First-principles data

Sc3O4 (I-43m, no. 217)
functional: DFT-r2SCAN
formation energy: -3.51 eV per atom

Mg2HgTe3 (Fdd2)
functional: DFT-r2SCAN
theoretical density: 5.10 g/cc
energy relative to competing phases: 11 meV/atom
atomisation energy per atom: 2.55 eV per atom

NiGeO3 (R-3, no. 148), temperature: 300
functional: Boltzmann equation in r²SCAN
average frequency-normalised phonon linewidth at 300 K (Boltzmann transport, r2SCAN): 1.27 %
wave-like tunneling fraction of the lattice thermal conductivity at 300 K from the Boltzmann transport equation with r2SCAN: 1.72 %

CF4 (I-43m, no. 217), (211) surface plane
functional: r²SCAN+rVV10
specific surface energy: 0.07 J/m^2